First-principles data

Crystal & Space group & System & Functional & Remark & CBM effective mass [mₑ] \\
\hline
SrPbHf$_2$S$_6$ & Amm2 & - & PBE & - & 0.42 \\
Bi$_2$Te$_2$Se & - & 2D sheet & PBEsol & - & 0.09 \\
ordered Ge$_{0.5}$Si$_{0.5}$O$_2$ & P2$_1$ & - & PBE & - & 0.57 \\
PbMnCl$_2$I$_2$ & - & 2D sheet & PBEsol+U & doubtful & 0.37 \\